DFT results

* CaPdCuZn (11-20) [R3m], 4.3 Å film: DFT (PBEsol) density of states within about 0.2 eV of the Fermi energy 0.404 states/eV per atom
* Ca6CuPd2Au3 [Cmmm]: hybrid DFT (HSE06) density of states within about 0.4 eV of the Fermi energy 0.429 states/eV per atom, G_VRH 22.49 GPa, isotropic Young's modulus in the Voigt–Reuss–Hill (VRH) scheme 58.34 GPa, highest zone-center phonon frequency of the computed cell 210.4 cm-1, formation energy referenced to the P4/mmm phases of Ca2PdAu and Ca2CuAu -6.017 meV atom⁻¹, Voigt-Reuss-Hill Poisson ratio ν_VRH 0.297
* B2 VRu [Pm-3m], hafnium-on-vanadium substitution (Hf_V), 1 in 16: r2SCAN+rVV10 ΔE_sub -0.51 eV
* HgZn4STe4 [F222]: hybrid DFT (HSE06) 50th-percentile optical transition energy 5.157 eV
* ordered Cs0.4Li0.6I (010) [C2/m], 7.0 Å film: DFT (r2SCAN) surface energy γ 0.15 J/m²
* V5Mo [Cmmm]: DFT-LDA density of states within about 0.4 eV of the Fermi energy 1.387 states/eV per atom
* TiNbMo4Ru2 (11-20) [R-3m], 6.6 Å film: DFT (r2SCAN) surface energy γ 2.59 J/m²
* ordered Hf0.75Zr0.25C [Pm-3m], neutral missing zirconium atom (v_Zr), 32-atom cell: DFT (PBEsol) (remark: doubtful: the cell's symmetry or starting geometry may have kept it from a lower structure) density of states within about 0.4 eV of the Fermi energy 0.247 states/eV per atom
* Nb5Cu4Si4 [I4/m], germanium-on-silicon substitution (Ge_Si), 1 in 12: DFT (r2SCAN) ΔE_sub 0.53 eV
* HfTi3Cu2 [P4mm], (110) surface, 8.4 Å film: hybrid DFT (HSE06) (remark: doubtful: it includes the strain energy of another functional's geometry) surface energy γ 2.16 J/m²
* WMo8 [I4/mmm], neutral interstitial carbon (C_i), 27-atom cell, W-rich: DFT (PBEsol) formation enthalpy 1.68 eV
* Ta2Ru3 (110) [I4/mmm], 8.9 Å film: DFT (r2SCAN) avg. NN distance rNN 2.564 Å, slab thickness d between the centres of the outermost atoms 6.820 Å, shortest interatomic contact 2.493 Å
* CaMgCu [P-62m], (10-10) surface, 19.5 Å film: vdW-DF3-opt1 (remark: doubtful) density of states within about 0.2 eV of the Fermi energy 0.590 states/eV per atom
* silver gallate (010) [Pna21], 7.1 Å film: EV93 EA 4.38 eV
* Ga4N3As [Pm], silicon-on-arsenic substitution (Si_As), 1 in 4: DFT (PBEsol) density of states within about 0.4 eV of the Fermi energy 0.090 states/eV per atom
* ZrCoNiZn [F-43m], neutral Co-on-Ni antisite, 32-atom cell: DFT (PBEsol) (remark: doubtful) average outward relaxation of the first-neighbor shell around the defect -0.010 Å, max. displacement of host atoms 0.019 Å
* Rb2AsOF5 (100) [I4mm], 5.9 Å film: r2SCAN+D3(BJ) surface energy γ 0.25 J/m²
* MgAgSn [F-43m], neutral magnesium-on-silver antisite defect (Mg_Ag), 24-atom cell, from the pure elements: hybrid DFT (HSE06) (remark: doubtful: it includes the strain energy of another functional's geometry) formation enthalpy 0.56 eV
* MgScTaO5 [Amm2], fluorine-on-oxygen substitution (F_O) (site 2 of 6), 1 in 30: r2SCAN+rVV10 M_tot per cell 1 Bohr magnetons, maximum local spin moment 0.271 Bohr magnetons
* TaCuZn2 (110) [P4/mmm], 3.9 Å film: hybrid DFT (HSE06) (remark: doubtful) E_vac − EF 4.13 eV
* LaPtGe3 (100) [I4mm], 4.5 Å film: WC E_vac − EF 4.27 eV
* Mg2AlGa3S4Se4 [P1]: mBJ CBM effective mass 0.34 m₀
* Hf2Nb3TiC6 (100) [C2/m], 14.3 Å film: hybrid DFT (HSE06) (remark: doubtful) density of states within about 0.2 eV of the Fermi energy 0.255 states/eV per atom
* La2IrRhP2O2 [P-4m2], neutral O vacancy (site 2 of 2), 32-atom cell, from the pure elements: DFT (PBEsol) formation enthalpy 5.11 eV
* 2H-elemental silver, substitutional lithium impurity (Li_Ag), 1 in 36: r2SCAN+SOC ΔE_sub -0.47 eV
* NbB3 [C2/c]: SCAN density of states within about 0.4 eV of the Fermi energy 0.236 states/eV per atom
* WP4 (001) [C2/c], 10.9 Å film: r2SCAN+SOC theoretical energy band gap 0.00 eV
* MgPtCuIn (110) [F-43m], 11.2 Å film: DFT-LDA E_vac − EF 4.44 eV
* CuPSe [Pnma]: DFT (PBEsol) heat of formation -0.14 eV/atom
* CsNa2Bi [P-3m1], (10-10) surface, 9.7 Å film: hybrid DFT (HSE06) theoretical energy band gap 0.16 eV
* anatase titania [I41/amd], palladium-on-titanium substitution (Pd_Ti), 10% Pd: evGW0@r2SCAN theoretical max. energy gap near EF 3.464 eV, theoretical energy of the lowest unoccupied state relative to the highest occupied state 3.464 eV [experiment: undoped TiO2 (anatase, I41/amd): band gap 3.2 eV (bulk value)]
* Ti3PdAl2 [Cmmm]: SevenNet-0 (machine-learned potential) wavenumber of the lowest-lying optical phonon at the Brillouin zone centre (negative if imaginary) 87.87 cm-1